Calculated properties

## As2O2S (Pmn21)
r2SCAN+rVV10 results
frequency of the highest optical mode at q = 0 neglecting LO–TO splitting: 777 cm⁻¹
Raman shift of the strongest line from 120 to 400 cm⁻¹: 374 cm⁻¹
Raman scattering efficiency of the strongest peak in the 120–400 cm⁻¹ range: 651.0 10⁻⁹ per cm and steradian
total Raman scattering efficiency in the 120–400 cm⁻¹ range (excluding LO modes): 1516.6 10⁻⁹ per cm and steradian
fraction of the full spectrum's integrated Raman intensity due to the strongest line from 120 to 400 cm⁻¹: 28 %

## PbPdSr (Pnma)
DFT-r2SCAN results
magnetic moment: 0.00 Bohr magnetons per atom

## sodium thioarsenate (P-421c)
DFT-PBEsol results
volume per atom: 21.5 Å3/atom

## magnesium indium sulfide (P-3m1)
DFT-r2SCAN results
ΔHf: -1.02 eV per atom